DFT results

With r2SCAN meta-GGA, we obtain for an O atom (bonded to 2 Ga and 2 Zn; 3.67 Å from the defect) at interstitial H (charge -1; as a hydroxyl; nearest metals Ga at 2.4 Å, Ga at 2.6 Å, Zn at 2.6 Å, Ga at 2.7 Å and Zn at 2.9 Å) in amorphous Ga-Zn oxide (Ga:Zn = 5:1) (remark: such values missed their lab check; a learned potential made the glass; metals trap two of the electrons; includes a lasting rearrangement of the glass) a quadrupole coupling C_Q of ¹⁷O of -3.11 MHz and a field-gradient asymmetry η of 0.16.

With HSE06 on r²SCAN geometries, we obtain for an O atom (bonded to 4 Zn at 1.93 to 2.49 Å) in amorphous In-Zn oxide (In:Zn = 1:5) (defect-free, quenched sample 3) (remark: such values missed their lab check; a learned potential made the glass) a quadrupole coupling C_Q of ¹⁷O of 3.52 MHz.

With LAK on r²SCAN geometries, we obtain for an O atom (bonded to 2 In and 1 Ga; 3.34 Å from the defect) at an O vacancy (charge +2; the missing O was bonded to 2 In and 1 Zn; nearest metals In at 2.4 Å, Zn at 2.5 Å, In at 2.6 Å, In at 3.3 Å and In at 3.6 Å) in amorphous In-Ga-Zn oxide (In:Ga:Zn = 10:1:1) (remark: such values missed their lab check; a learned potential made the glass; the structure isn't a minimum in HSE06; includes a lasting rearrangement of the glass) a quadrupole coupling C_Q of ¹⁷O of 4.66 MHz.

Calculations on an O atom (bonded to 2 Ga and 1 Zn at 1.82 to 1.88 Å) in amorphous oxide of Ga and Zn in the atomic ratio 2:1 (sample 8, generated by quenching, no defect introduced) with HSE06 on r²SCAN geometries (remark: such values missed their lab check; a learned potential made the glass) yield a quadrupole coupling C_Q of ¹⁷O of 5.88 MHz.

With HSE06 on r²SCAN geometries, we obtain for an O atom (bonded to 1 In and 2 Zn at 1.92 to 2.02 Å) in amorphous InGaZnO_x (In/Ga/Zn molar ratio 2/3/1) (sample 4, generated by quenching, no defect introduced) (remark: such values missed their lab check; a learned potential made the glass) a quadrupole coupling C_Q of ¹⁷O of 4.65 MHz.

With LAK on r²SCAN geometries, we obtain for an O atom (bonded to 3 In and 1 Zn; 2.89 Å from the defect) at an O vacancy (charge +2; the missing O was bonded to 2 In and 2 Zn; nearest metals In at 2.1 Å, Zn at 2.2 Å, In at 2.6 Å, Zn at 2.8 Å and In at 3.4 Å) in amorphous InGaZnO_x (In/Ga/Zn molar ratio 5/1/3) (remark: such values missed their lab check; a learned potential made the glass) a quadrupole coupling C_Q of ¹⁷O of -2.57 MHz.

With HSE06 on r²SCAN geometries, we obtain for an O atom (bonded to 4 In at 2.14 to 2.27 Å) in amorphous InGaZnO_x (In/Ga/Zn molar ratio 3/2/1) (sample 5, generated by quenching, no defect introduced) (remark: such values missed their lab check; a learned potential made the glass) a quadrupole coupling C_Q of ¹⁷O of -1.48 MHz.

With HSE06 on r²SCAN geometries, we obtain for an O atom (bonded to 1 In, 1 Ga and 1 Zn; 2.61 Å from the defect) at interstitial H (charge -1; as a hydroxyl; nearest metals Ga at 2.3 Å, Zn at 2.4 Å, Zn at 2.5 Å, Zn at 2.6 Å and In at 2.6 Å) in InGaZnO₄ (amorphous, quench rate = 3 K/ps) (remark: such values missed their lab check; a learned potential made the glass; it may ionize in a larger cell; metals trap two of the electrons, and in HSE06 such forms are almost never as stable as charge +1) a quadrupole coupling C_Q of ¹⁷O of 4.30 MHz.